Simulation summary

| crystal | system | method | remark | result |
|---|---|---|---|---|
| 3C-SiC (F-43m) with Bi on 0.926% of the C sites (4.5×10²⁰ cm⁻³) | periodic array of neutral dopants, at the undoped r2SCAN lattice, no spin-orbit coupling | LAK on r2SCAN geometries | not checked against measurements; the mass is rough, as the band is strongly mixed | doped-to-undoped band velocity ratio at the Fermi surface, corrected for supercell band folding 1.01 |
| F-43m 3C-SiC with 0.926% Te occupancy of the Si site (4.5×10²⁰ cm⁻³) | periodic array of neutral dopants, at the undoped r2SCAN lattice, no spin-orbit coupling | r2SCAN | not checked against measurements | doped-to-undoped band velocity ratio at the Fermi surface, corrected for supercell band folding 0.97; spectral weight retained by the unfolded band at E$_{F}$ 85 %; relative Te weight in the band's Fermi-surface states 9.3 %; band weight on replaced host atom (undoped, at FS) 0.6 % |
| tetragonal SnO$_{2}$ (P42/mnm) doped with 5.7×10²⁰ cm⁻³ F (1.04% of the O sites) | periodic array of neutral dopants, at the undoped r2SCAN lattice, no spin-orbit coupling | TASK on r2SCAN geometries | not checked against measurements | doped-to-undoped band velocity ratio at the Fermi surface, corrected for supercell band folding 1; spectral weight retained by the unfolded band at E$_{F}$ 98 %; relative F weight in the band's Fermi-surface states 0.4 %; band weight on replaced host atom (undoped, at FS) 0.5 % |
| bulk Si (Fd-3m) containing Sn_Si defects at a site fraction of 1.85% (9.2×10²⁰ cm⁻³) | periodic array of neutral dopants, at the undoped r2SCAN lattice, no spin-orbit coupling | TASK on r2SCAN geometries | not checked against measurements | folding-corrected conduction band slope dE/dk relative to the undoped band's, at the energy one electron per dopant would fill up to 1; unfolded conduction band (CB) weight at the Fermi level for an electron density equal to the dopant density 98 %; relative Sn weight in conduction-band states at the one-electron-per-dopant filling level 2.1 %; contribution of the replaced host atom to the conduction band before doping, at the Fermi level for one electron per dopant 1.9 % |
| R3m InGaZnO$_{4}$ with 25% of the Ga atoms replaced by Sn (3.1×10²¹ cm⁻³) | crystal with Ga and Zn in separate layers, periodic array of neutral dopants, at the undoped r2SCAN lattice, no spin-orbit coupling | r2SCAN | not checked against measurements | doped-to-undoped band velocity ratio at the Fermi surface, corrected for supercell band folding 0.95; spectral weight retained by the unfolded band at E$_{F}$ 82 %; relative Sn weight in the band's Fermi-surface states 15 %; band weight on replaced host atom (undoped, at FS) 4.3 % |
| P-4m2 Si$_{3}$Ge containing P_Ge substitutional defects at 3.8×10²⁰ cm⁻³ (3.12% of all Ge sites) | ordered alloy, periodic array of neutral dopants, at the undoped r2SCAN lattice, no spin-orbit coupling | HSE06 on r2SCAN geometries | not checked against measurements | doped-to-undoped band velocity ratio at the Fermi surface, corrected for supercell band folding 1; spectral weight retained by the unfolded band at E$_{F}$ 92 %; relative P weight in the band's Fermi-surface states 4.6 %; band weight on replaced host atom (undoped, at FS) 1.3 % |
| β-Ga2O3 (C2/m) with Ce on 8.33% of the Ga sites (3.2×10²¹ cm⁻³) | periodic array of neutral dopants, site beside 6 O, at the undoped r2SCAN lattice, no spin-orbit coupling | HSE06 on r2SCAN geometries | not checked against measurements | folding-corrected conduction band slope dE/dk relative to the undoped band's, at the energy one electron per dopant would fill up to 1; unfolded conduction band (CB) weight at the Fermi level for an electron density equal to the dopant density 83 %; relative Ce weight in conduction-band states at the one-electron-per-dopant filling level 1.6 %; contribution of the replaced host atom to the conduction band before doping, at the Fermi level for one electron per dopant 4.1 % |
| monoclinic β-Ga$_{2}$O$_{3}$ (C2/m) with 8.33% of the Ga atoms replaced by Tl (3.2×10²¹ cm⁻³) | periodic array of neutral dopants, site beside 6 O, at the undoped r2SCAN lattice, site symmetry m, no spin-orbit coupling | LAK on r2SCAN geometries | not checked against measurements | folding-corrected conduction band slope dE/dk relative to the undoped band's, at the energy one electron per dopant would fill up to 0.81; unfolded conduction band (CB) weight at the Fermi level for an electron density equal to the dopant density 58 %; relative Tl weight in conduction-band states at the one-electron-per-dopant filling level 34 %; contribution of the replaced host atom to the conduction band before doping, at the Fermi level for one electron per dopant 4.0 % |
| GaN:Ge (P63mc, [Ge] = 1.2×10²¹ cm⁻³, 2.78% of Ga sites) | periodic array of neutral dopants, at the undoped r2SCAN lattice, no spin-orbit coupling | TASK on r2SCAN geometries | not checked against measurements | doped-to-undoped band velocity ratio at the Fermi surface, corrected for supercell band folding 1; spectral weight retained by the unfolded band at E$_{F}$ 96 %; relative Ge weight in the band's Fermi-surface states 3.4 %; band weight on replaced host atom (undoped, at FS) 1.0 % |
| bulk Si (Fd-3m) containing Bi_Si defects at a site fraction of 0.781% (3.9×10²⁰ cm⁻³) | periodic array of neutral dopants, at the undoped r2SCAN lattice, no spin-orbit coupling | r2SCAN | not checked against measurements | doped-to-undoped band velocity ratio at the Fermi surface, corrected for supercell band folding 0.99; spectral weight retained by the unfolded band at E$_{F}$ 86 %; relative Bi weight in the band's Fermi-surface states 4.4 %; band weight on replaced host atom (undoped, at FS) 0.8 % |
| InP:Te (F-43m, N_Te = 7.3×10²⁰ cm⁻³, 3.7% of P sites) | periodic array of neutral dopants, at the undoped r2SCAN+rVV10 lattice, no spin-orbit coupling | HSE06 on r2SCAN geometries | not checked against measurements | doped-to-undoped band velocity ratio at the Fermi surface, corrected for supercell band folding 1.01; spectral weight retained by the unfolded band at E$_{F}$ 97 %; relative Te weight in the band's Fermi-surface states 1.7 %; band weight on replaced host atom (undoped, at FS) 1.5 % |
| 3C-SiC (F-43m) with Al on 3.7% of the C sites (1.8×10²¹ cm⁻³) | periodic array of neutral dopants, at the undoped r2SCAN lattice, no spin-orbit coupling | HSE06 on r2SCAN geometries | not checked against measurements | band velocity relative to the undoped band's (corrected for the array's band folding, valence band, at the level that one hole per dopant would reach) 0.73; unfolded VB spectral weight retention at the one-hole-per-dopant level 66 %; share of the band on Al (valence band, at the level that one hole per dopant would reach) 1.3 %; share of the band on the replaced atom before doping (valence band, at the level that one hole per dopant would reach) 2.7 % |